Computed values

Formula; Space group; Theory; Result
LiClO3; C2/m; hybrid DFT (HSE06); computed E_g 7.24 eV
TaMoS4; Pmma; DFT (r2SCAN); magnetic moment per atom 0.00 μ_B/atom